AlCo$_{6}$La$_{12}$ (Im$\bar{3}$) / r2SCAN meta-GGA / volume: 27.6 Å³ per atom